DFT results

Task: estimate the r2SCAN meta-GGA result for GaSc$_{3}$N (P6$_{3}$/mmc, hexagonal).
Answer: calculated density 4.223 g cm⁻³, average nearest-neighbour interatomic distance 2.349 Å, length of lattice vector a 6.127 Å, c lattice constant 5.288 Å and mean distance between the nitrogen site and the 6 closest atoms 2.171 Å

Q: What does r2SCAN+D3(BJ) give for In$_{2}$Si$_{2}$TeS$_{5}$ (Cm, monoclinic)?
A: The calculated density is 4.052 g cm⁻³, the average nearest-neighbour interatomic distance is 2.272 Å, the length of lattice vector a is 6.421 Å, the lattice constant b is 10.89 Å, the c lattice constant is 6.725 Å and the conventional-cell β is 90.02 °.

Task: estimate the HSE06 hybrid DFT result for TiPbO$_{3}$ (Imma, orthorhombic).
Answer: calculated density 7.701 g cm⁻³, average nearest-neighbour interatomic distance 2.032 Å, length of lattice vector a 5.292 Å, lattice constant b 5.308 Å, c lattice constant 9.306 Å and mean distance between the titanium site and the 6 closest atoms 1.978 Å
Experimentally, TiPbO3 (P4mm) has a density of 7.9 g/cm³ (single crystal).

Q: What does r2SCAN meta-GGA give for MgAgO2 (Cmmm)?
A: The calculated density is 6.161 g cm⁻³, the average nearest-neighbour interatomic distance is 2.195 Å, the length of lattice vector a is 6.316 Å, the lattice constant b is 8.867 Å, the c lattice constant is 3.160 Å and the mean distance between the magnesium site and the 6 closest atoms is 2.229 Å.

Q: What does r2SCAN meta-GGA give for Ga$_{2}$YGe$_{2}$ (P$\bar{3}$m1, trigonal)?
A: The calculated density is 5.892 g cm⁻³, the average nearest-neighbour interatomic distance is 2.635 Å, the length of lattice vector a is 4.338 Å, the c lattice constant is 6.459 Å and the mean distance between the gallium site and the 4 closest atoms is 2.552 Å.

Task: estimate the rVV10 result for Ga4TeSe3 (Pm).
Answer: calculated density 4.897 g cm⁻³, average nearest-neighbour interatomic distance 2.520 Å, length of lattice vector a 6.795 Å, lattice constant b 3.935 Å, c lattice constant 8.470 Å and conventional-cell β 105.6 °

Q: What does r2SCAN meta-GGA give for ZrHf$_{3}$Sb$_{2}$ (C2/m, monoclinic)?
A: The calculated density is 10.90 g cm⁻³, the average nearest-neighbour interatomic distance is 2.900 Å, the average bond length from Zr to its 5 closest atoms is 2.940 Å and the average bond length from Hf to its 5 closest atoms is 2.945 Å.

Task: estimate the r2SCAN meta-GGA result for Nb$_{3}$Ta$_{3}$Zr$_{2}$O$_{12}$ (P1, triclinic).
Answer: calculated density 7.080 g cm⁻³, average nearest-neighbour interatomic distance 2.047 Å, length of lattice vector a 6.753 Å, lattice constant b 6.774 Å, c lattice constant 6.775 Å and average bond length from Nb to its 5 closest atoms 2.152 Å

Task: estimate the r2SCAN meta-GGA result for BaMg2O3 (Immm).
Answer: calculated density 4.915 g cm⁻³, average nearest-neighbour interatomic distance 2.149 Å, length of lattice vector a 3.595 Å, lattice constant b 4.164 Å, c lattice constant 10.56 Å and mean distance between the barium site and the 8 closest atoms 2.831 Å

Task: estimate the r2SCAN meta-GGA result for AuAgLa$_{2}$O$_{6}$ (Pm, monoclinic).
Answer: calculated density 7.471 g cm⁻³, average nearest-neighbour interatomic distance 2.079 Å, length of lattice vector a 4.022 Å, lattice constant b 5.704 Å, c lattice constant 6.873 Å and conventional-cell β 106.9 °

Q: What does DFT (PBEsol) give for Cu2Se (P43212)?
A: The calculated density is 7.233 g cm⁻³, the average nearest-neighbour interatomic distance is 2.369 Å, the length of lattice vector a is 4.259 Å, the c lattice constant is 10.43 Å and the mean distance between the selenium site and the 6 closest atoms is 2.413 Å.
Measurements on Cu2Se (phase not stated) find a density of 6.7 g/cm³.

Q: What does r2SCAN meta-GGA give for GaNiY (P$\bar{6}$m2, hexagonal)?
A: The calculated density is 6.464 g cm⁻³, the average nearest-neighbour interatomic distance is 2.628 Å, the length of lattice vector a is 4.197 Å, the c lattice constant is 3.659 Å and the mean distance between the yttrium site and the 12 closest atoms is 3.036 Å.

Task: estimate the r2SCAN meta-GGA result for AlGa$_{3}$SbAs$_{3}$ (Pmm2, orthorhombic).
Answer: calculated density 4.981 g cm⁻³, average nearest-neighbour interatomic distance 2.482 Å, length of lattice vector a 4.096 Å, lattice constant b 8.198 Å, c lattice constant 5.786 Å and mean distance between the antimony site and the 4 closest atoms 2.618 Å

Task: estimate the r2SCAN meta-GGA result for Be4TeO3 (Amm2).
Answer: calculated density 4.193 g cm⁻³, average nearest-neighbour interatomic distance 1.743 Å, length of lattice vector a 3.166 Å, lattice constant b 6.619 Å, c lattice constant 8.000 Å and average bond length from O to its 4 closest atoms 1.775 Å

Task: estimate the r2SCAN meta-GGA result for La2Cu (I4/mcm).
Answer: calculated density 6.563 g cm⁻³, average nearest-neighbour interatomic distance 3.136 Å, length of lattice vector a 7.237 Å, c lattice constant 6.597 Å and mean distance between the copper site and the 10 closest atoms 3.168 Å

Q: What does r2SCAN meta-GGA give for AgCuScY (F$\bar{4}$3m, cubic)?
A: The calculated density is 6.180 g cm⁻³, the average nearest-neighbour interatomic distance is 2.987 Å, the length of lattice vector a is 6.897 Å and the mean distance between the copper site and the 8 closest atoms is 2.987 Å.

Task: estimate the r2SCAN meta-GGA result for Cu$_{2}$Mg$_{2}$AsP (Imma, orthorhombic).
Answer: calculated density 4.964 g cm⁻³, average nearest-neighbour interatomic distance 2.516 Å, length of lattice vector a 5.475 Å, lattice constant b 5.550 Å, c lattice constant 12.40 Å and average bond length from As to its 9 closest atoms 2.663 Å

Q: What does r2SCAN meta-GGA give for Pt$_{3}$PdHf$_{2}$ (P4mm, tetragonal)?
A: The calculated density is 16.98 g cm⁻³, the average nearest-neighbour interatomic distance is 2.781 Å, the length of lattice vector a is 3.434 Å, the c lattice constant is 8.695 Å and the mean distance between the platinum site and the 10 closest atoms is 2.850 Å.

Q: What does r2SCAN meta-GGA give for Pb$_{2}$GeSn (Pmm2, orthorhombic)?
A: The calculated density is 7.132 g cm⁻³, the average nearest-neighbour interatomic distance is 2.786 Å, the length of lattice vector a is 4.579 Å, the lattice constant b is 4.608 Å, the c lattice constant is 13.37 Å and the mean distance between the lead site and the 4 closest atoms is 2.891 Å.

Q: What does r2SCAN meta-GGA give for Sn$_{2}$CuBeAs$_{4}$ (I$\bar{4}$2m, tetragonal)?
A: The calculated density is 5.492 g cm⁻³, the average nearest-neighbour interatomic distance is 2.373 Å, the length of lattice vector a is 5.738 Å, the c lattice constant is 11.20 Å and the mean distance between the copper site and the 4 closest atoms is 2.386 Å.

Q: What does r2SCAN meta-GGA give for SnAg$_{2}$CaTe$_{4}$ (I$\bar{4}$2m, tetragonal)?
A: The calculated density is 5.106 g cm⁻³, the average nearest-neighbour interatomic distance is 2.824 Å, the length of lattice vector a is 6.822 Å, the c lattice constant is 12.37 Å and the mean distance between the calcium site and the 4 closest atoms is 3.096 Å.

Task: estimate the r2SCAN meta-GGA result for ScNb3 (P63/mmc).
Answer: calculated density 6.795 g cm⁻³, average nearest-neighbour interatomic distance 2.869 Å, length of lattice vector a 6.067 Å, c lattice constant 4.963 Å and mean distance between the niobium site and the 12 closest atoms 3.024 Å

Task: estimate the DFT (PBEsol) result for Au$_{2}$SbTe (Amm2, orthorhombic).
Answer: calculated density 11.38 g cm⁻³, average nearest-neighbour interatomic distance 2.733 Å, length of lattice vector a 4.513 Å, lattice constant b 5.598 Å, c lattice constant 7.426 Å and mean distance between the gold site and the 7 closest atoms 2.843 Å

Q: What does r2SCAN meta-GGA give for Al5Bi2AsSb2 (R3m)?
A: The calculated density is 4.966 g cm⁻³, the average nearest-neighbour interatomic distance is 2.629 Å, the length of lattice vector a is 4.350 Å, the c lattice constant is 53.33 Å and the mean distance between the bismuth site and the 4 closest atoms is 2.711 Å.